Crystal  System  Functional  Remark  Spin-up minus spin-down s-electron count in the atomic PAW sphere [electrons]  Atomic p spin population (PAW sphere) [electrons]
InGaZnO4 (amorphous, low density, 5.24 g/cm³)  O atom (neighbours Zn at 1.89 Å (which has 4 O), Zn at 2.02 Å (4 O), In at 2.15 Å (5 O), In at 2.17 Å (6 O); 2.45 Å from the defect) at interstitial H (charge 0; as H on metal; nearest metals Zn at 1.7 Å, Zn at 2.3 Å, Zn at 2.9 Å, Ga at 3.1 Å and In at 3.4 Å)  LAK on r2SCAN geometries  a learned potential made the glass; this form is never the stable one in HSE06  0.006  0.070